We ran DFT (PBE) on HfZrTiGeO8 (#82) (remark: doubtful: it includes the strain energy of another functional's geometry) and found that its mixing energy relative to HfZrTi2O8 and HfZrGe2O8 in the I-4 structure is -7.742 meV/atom.